Calculated properties

* amorphous SiO2 with a surface OH concentration of 4.1 × 10¹⁴ cm⁻², etch step (*O)3SiF + HF(g) + iPrOH(g) → (*O)2SiF2 + *OH + CH3(CH(CH3)(OH))(g) (HF breaking the Si-O back bond, with iPrOH as the proton's relay), attack on the 1.61 Å bond of the Si with pre-reaction bonds to F (1.58 Å) and O (1.60, 1.61, 1.63 Å), in a cell of 1.45 nm²: HSE06-D3(BJ)//r²SCAN+rVV10 with a CCSD(T) cluster correction (remark: r2SCAN+rVV10 missed its lab check on barriers; a higher saddle may lie on the way; one patch of a glass that a learned potential made; one site of one small amorphous model; the reference surface relaxed to a lower form; the surface is metastable, as it has a lower form) activation barrier (from the adsorbed state) 1.21 eV
* (0001) surface of β-Si3N4 covered with NH2 (6.0 nm⁻²) and NH (6.0 nm⁻²), reaction N-Ta(NtBu)(NEt2)2* + NH3 + NH3 → N-Ta(NtBu)(NH2)(NEt2)* + HNEt2 + NH3 (co-reactant's ligand exchange; following N-H* + Ta(NtBu)(NEt2)3 → N-Ta(NtBu)(NEt2)2* + HNEt2; the grafted Ta is bonded to one NH of the surface), in-plane supercell area of 1.50 nm²: r²SCAN+rVV10 (remark: this method missed its lab check on barriers) activation barrier (from the adsorbed state) 1.19 eV, transition-state energy (relative to the separated reactants) 0.34 eV, reverse barrier (from the adsorbed products) 0.61 eV
* hydroxylated α-Al2O3(0001), with 15.3 bridging OH per nm², reaction O-H* + NiCp2 → O-Ni(C5H5)* + CpH (first ligand exchange), 1.37 nm² cell: r²SCAN+rVV10 (remark: this method missed its lab check on barriers) activation barrier (from the adsorbed state) 1.97 eV, transition-state energy (relative to the separated reactants) 1.22 eV, reverse barrier (from an intermediate) 1.19 eV, overall barrier (largest rise from any state to a later one, desorption included) 1.97 eV
* (-111) surface of β-ZrF4, ligand transfer F* + GaCl3 → Cl* + GaFCl2, which hands Cl to a top Zr atom (originally bonded to 6 F), surface area of 1.80 nm² per cell: ωB97M-V//r²SCAN+rVV10 (remark: r2SCAN+rVV10 missed its lab check on barriers; a higher saddle may lie on the way; a lower path may exist; the barrier may be largely the molecule's release from another site) activation barrier (from the adsorbed state) 0.66 eV, transition-state energy (relative to the separated reactants) -0.49 eV, reverse barrier (from the adsorbed products) 0.11 eV, overall barrier (largest rise from any state to a later one, desorption included) 1.82 eV
* Al2SiO5 (amorphous), reaction Al-O + NH3 → Al-NH2 + H-O of one molecule with one Al-O bond, one bond chosen as representative, 1.8 Å long, coordination 4 O at the attacked Al and 3 Al at the leaving O, angles to the bond at that O 123° and 127°: PBE0-D3(BJ) on r²SCAN+rVV10 geometries (remark: barely checked against measurements; a learned potential made the glass; other bonds change too; probably about 0.2 eV too low, to judge by coupled cluster on molecules; the search is unsure in glasses with a metal; includes the molecule's move from another atom, where it may react more easily; the attacked bond doesn't fully break) activation barrier (from the molecule's lowest state beside the bond) 0.88 eV
* 3C-SiC(001) (2×1), H-covered apart from the site, reaction CH3Cl(g) → CH3* + Cl* (dissociative adsorption) at the two atoms of one dimer (bare Si and bare Si), A = 1.52 nm² per surface cell: HSE06-D3(BJ)//r²SCAN+rVV10 (remark: r2SCAN+rVV10 missed its lab check on barriers) activation barrier (from the adsorbed state) 0.65 eV, transition-state energy (relative to the separated reactants) -0.20 eV, reverse barrier 4.60 eV
* Ge(110) with every top Ge atom bearing a single H, etch step F(g) → F (on the site's own Ge), with the surface's Ge-Ge parted (the first reaction of F• near the Ge-Ge chain bond of (*Ge)(*GeH)GeF2; once the site has reacted with 1 HF), surface area of 1.36 nm² per cell: r²SCAN+rVV10 (remark: this method missed its lab check on barriers; another bond may react more easily; no saddle was found; semilocal DFT tends to lower or remove radicals' barriers) activation barrier (from the start of the path) 0.00 eV
* bare wurtzite ZnO(10-10), reaction TiCl3* → TiCl2* + Cl* (further dissociation; following TiCl4 → TiCl3* + Cl*; the grafted Ti is bonded to two O of the surface), 1.34 nm² cell: rev-vdW-DF2//r²SCAN+rVV10 (remark: not checked against measurements) activation barrier 0.29 eV, reverse barrier 0.80 eV
* H-terminated Ge(001)-(2×1), reaction Ge2H6(g) + H* → GeH3* + GeH4(g) (exchange with a surface group; the molecule's Ge atom gives one of its own H atoms to the leaving group, and takes the surface's) at a surface Sn atom next to Ge, A = 2.56 nm² per surface cell: rev-vdW-DF2//r²SCAN+rVV10 (remark: not checked against measurements; a lower path may exist) activation barrier (from the adsorbed state) 1.42 eV, transition-state energy (relative to the separated reactants) 1.11 eV, overall barrier (largest rise from any state to a later one, desorption included) 1.42 eV
* GaN(0001) with 75 % F coverage relative to top-layer Ga, etch step *GaF2 + HF(g) → *GaF2-F + H (on 1 N) (HF splitting its H-F bond), surface area of 1.05 nm² per cell: ωB97M-V//r²SCAN+rVV10 (remark: not checked against measurements; the polar slab has an unscreened field) activation barrier (from the adsorbed state) 1.54 eV, transition-state energy (relative to the separated reactants) 0.38 eV
* otherwise clean Si(001)-2×1, strained by −3.0% in its plane, reaction SiH2Cl* → SiH2* + Cl* (decomposition of an adsorbed fragment; the group's Cl moves to a surface Si atom that is three or more bonds from its site, and its Si atom bonds to a surface Si atom that is two bonds from its site) at the two atoms of one dimer (Si-SiH2Cl and Si-Cl), 2.22 nm² cell: HSE06-D3(BJ)//r²SCAN+rVV10 (remark: r2SCAN+rVV10 missed its lab check on barriers; a state with two lone dangling bonds may have a lower, spin-polarized form; the reference surface relaxed to a lower form) activation barrier 0.34 eV, reverse barrier 0.79 eV
* amorphous MgSiO3, reaction Mg-O + NH3 → Mg-NH2 + H-O of one molecule with one Mg-O bond, at the bond with the lowest transition state found: r²SCAN on r²SCAN+rVV10 geometries (remark: barely checked against measurements; a learned potential made the glass; probably about 0.2 eV too low, to judge by coupled cluster on molecules; the search is unsure in glasses with a metal; the attacked bond doesn't fully break; includes the molecule's move from another atom, where it may react more easily) activation barrier (from the molecule's lowest state beside the bond) 1.21 eV
* H/Si(110) surface, H-covered everywhere but the reaction site, reaction C2H2(g) → C2H2* (addition to dangling bonds; one C atom bonds to each site) at two top atoms that face each other across a trough (bare Ge and bare Ge), A = 1.25 nm² per surface cell: rev-vdW-DF2//r²SCAN+rVV10 (remark: r2SCAN+rVV10 missed its lab check on barriers; a lower path may exist) activation barrier (from the adsorbed state) 0.07 eV, transition-state energy (relative to the separated reactants) -0.07 eV, reverse barrier 2.06 eV, overall barrier (largest rise from any state to a later one) 0.07 eV
* hydroxylated monoclinic HfO2(-111) with 2.3 terminal and 2.3 bridging OH/nm², reaction O-H* + O-AlMe(OiPr)* → (O)2Al(OiPr)* + CH4 (later ligand exchange; following O-H* + AlMe2(OiPr) → O-AlMe(OiPr)* + CH4; the grafted Al is bonded to one O and one OH of the surface), A = 1.31 nm² per surface cell: HSE06-D3(BJ)//r²SCAN+rVV10 (remark: r2SCAN+rVV10 missed its lab check on barriers) activation barrier 1.78 eV, reverse barrier (from the adsorbed products) 1.07 eV
* clean monoclinic WO3(001) surface, etch step CCl4(g) → CCl3 (near the surface, with no covalent bond to it) + Cl (on 1 W), where the CCl3 is held as a cation (CCl4 breaking its C-Cl bond), surface area of 1.08 nm² per cell: r²SCAN+rVV10 (remark: not checked against measurements; the saddle may be that of another motion) activation barrier (from the adsorbed state) 1.21 eV, transition-state energy (relative to the separated reactants) 0.64 eV, reverse barrier 0.39 eV, overall barrier (largest rise from any state to a later one) 1.21 eV
* AlSb (110) surface, otherwise clean, reaction CH3* + H* → CH4(g) (recombinative desorption) at two bonded surface atoms (Al-CH3 and Sb-H), A = 1.61 nm² per surface cell: RPBE//r²SCAN+rVV10 (remark: r2SCAN+rVV10 missed its lab check on barriers) activation barrier 1.17 eV, reverse barrier (from the adsorbed products) 1.60 eV
* clean (110) surface of InP, etch step *InF + HF(g) → *InF-F + H (on 1 P), where F is shared with In (HF splitting its H-F bond; once the site has reacted with 1 HF), surface area of 1.47 nm² per cell: HSE06-D3(BJ)//r²SCAN+rVV10 (remark: not checked against measurements; a barrierless path may exist; a higher saddle may lie on the way; a lower path may exist) activation barrier (from the adsorbed state) 0.79 eV, transition-state energy (relative to the separated reactants) -0.27 eV, reverse barrier (from an intermediate) 0.44 eV
* otherwise clean Si(001)-2×1, with one P atom in the nearest like top site that isn't bonded to the site, reaction SiH2Cl* → SiH2* + Cl* (decomposition of an adsorbed fragment; the group's Cl moves to a surface Si atom that is three or more bonds from its site, and its Si atom bonds to a surface Si atom that is two bonds from its site) at the two atoms of one dimer (Si-SiH2Cl and Si-Cl), 2.36 nm² cell: RPBE//r²SCAN+rVV10 (remark: r2SCAN+rVV10 missed its lab check on barriers; a state with two lone dangling bonds may have a lower, spin-polarized form; may be too high, as neighbouring dimers tilt alike at a saddle; the reference surface relaxed to a lower form) activation barrier 0.83 eV
* clean C(100)-(2×1) diamond with symmetric dimers, etch step NF3(g) → F (on 1 C) + NF2 (near the surface, with no covalent bond to it) (NF3 breaking its N-F bond), simulation cell of 1.01 nm²: RPBE//r²SCAN+rVV10 (remark: not checked against measurements; its electronic state is in doubt; r2SCAN+rVV10's magnetism here may be an artefact) activation barrier (from the adsorbed state) 0.42 eV, transition-state energy (relative to the separated reactants) 0.52 eV, overall barrier (largest rise from any state to a later one) 0.52 eV
* clean InAs(111)B-2×2, reaction Sb(CH3)3(g) → Sb(CH3)2* + CH3* (dissociative adsorption) at two atoms of one trimer (bare As and bare As), 1.92 nm² cell: RPBE//r²SCAN+rVV10 (remark: r2SCAN+rVV10 missed its lab check on barriers) activation barrier (from the adsorbed state) 2.51 eV, transition-state energy (relative to the separated reactants) 2.76 eV, overall barrier (largest rise from any state to a later one) 2.76 eV
* bare Pt(111), reaction OMe* → H2C=O* + H* (ligand's decomposition on a metal; following MeOH → OMe* + H), 1.07 nm² cell: RPBE//r²SCAN+rVV10 (remark: its electronic state is in doubt) activation barrier 0.04 eV, reverse barrier 0.44 eV
* (0001) facet of LaF3, ligand transfer F* + B(NMe2)3 → NMe2* + BF(NMe2)2, which hands NMe2 to a top La atom (originally bonded to 9 F), surface area of 1.33 nm² per cell: RPBE//r²SCAN+rVV10 (remark: r2SCAN+rVV10 missed its lab check on barriers; a higher saddle may lie on the way; a lower path may exist; other bonds change too) activation barrier (from the adsorbed state) 2.05 eV, transition-state energy (relative to the separated reactants) 2.67 eV, reverse barrier (from the adsorbed products) 0.27 eV, overall barrier (largest rise from any state to a later one, desorption included) 2.67 eV
* H-covered GaP(001)-2×2, reaction Mg(C5H5)2(g) + H* → MgC5H5* + C5H6(g) (exchange with a surface group; the molecule's C atom bonds to the surface group's H atom, and the rest of the molecule stays on the surface) at a surface P atom, one H on each dimer, 1.18 nm² cell: RPBE//r²SCAN+rVV10 (remark: not checked against measurements) activation barrier (from the adsorbed state) 0.53 eV, transition-state energy (relative to the separated reactants) 1.28 eV, reverse barrier (from the adsorbed products) 0.10 eV, overall barrier (largest rise from any state to a later one, desorption included) 1.28 eV
* amorphous Si2N2O terminated with 1.7 NH2, 3.4 OH and 3.4 NH groups per nm², etch step (*N)(*O)2SiF + HF(g) + NH3(g) → (*N)(*O)SiF2 + *OH + NH3(g) (HF breaking the Si-O back bond, with NH3 as the proton's relay), Si bound before reaction to one F (1.59 Å), two O (1.62 and 1.62 Å) and one N (1.70 Å), of which the 1.62 Å bond breaks, 1.18 nm² in-plane cell: r²SCAN+rVV10 (remark: this method missed its lab check on barriers; a higher saddle may lie on the way; a proton is already shared or passed in the adsorbed state; its edge-sharing tetrahedra may be unusually reactive; one patch of a glass that a learned potential made; one site of one small amorphous model; the saddle covers only a later part of the step; the surface is metastable, as it has a lower form) activation barrier (from the adsorbed state) 0.67 eV, overall barrier (largest rise from any state to a later one, desorption included) 1.25 eV
* bare AlN(0001) with a (2×2) Al adatom reconstruction, reaction PH3(g) → PH2* + H* (dissociative adsorption; PH2 goes to the Al rest atom and H to the Al adatom) at an adatom and the nearest rest atom (bare Al and bare Al), in-plane supercell area of 1.00 nm²: RPBE//r²SCAN+rVV10 (remark: r2SCAN+rVV10 missed its lab check on barriers; a lower path may exist; one fragment hasn't reached its own site) activation barrier (from the adsorbed state) 0.64 eV, transition-state energy (relative to the separated reactants) -0.07 eV
* Hf2Si2O5N2 (amorphous), reaction Si-O + NH3 → Si-NH2 + H-O of one molecule with one Si-O bond, single reactive Si–O bond (1.59 Å, chosen for low TS energy), attacked Si coordinated to 3 O and 1 N, leaving O coordinated to 1 Si and 1 Hf, making 132° with the bond: r²SCAN on r²SCAN+rVV10 geometries (remark: barely checked against measurements; a learned potential made the glass; other bonds change too; probably about 0.2 eV too low, to judge by coupled cluster on molecules; the search is unsure in glasses with a metal; the highest of 3 saddles; includes the molecule's move from another atom, where it may react more easily) activation barrier (from the molecule's lowest state beside the bond) 1.93 eV
* α-AlF3(01-12) with a single AlF3 ad-unit, ligand transfer F* + Zn(acac)2 → acac* + ZnF(acac), which hands acac to the added Al atom (originally bonded to 5 F), surface area of 1.92 nm² per cell: RPBE//r²SCAN+rVV10 (remark: r2SCAN+rVV10 missed its lab check on barriers; a higher saddle may lie on the way; a lower path may exist; the barrier may be largely the molecule's release from another site; the saddle covers only part of the step) activation barrier (from the adsorbed state) 0.98 eV, transition-state energy (relative to the separated reactants) 0.75 eV
* clean Cu(111), reaction Cu(acac)2 → Cu(acac)* + acac* (dissociative adsorption), A = 0.88 nm² per surface cell: RPBE//r²SCAN+rVV10 (remark: r2SCAN+rVV10 missed its lab check on barriers; crowded by its periodic images) activation barrier (from the adsorbed state) 0.19 eV, transition-state energy (relative to the separated reactants) 1.37 eV, reverse barrier 0.18 eV, overall barrier (largest rise from any state to a later one) 1.37 eV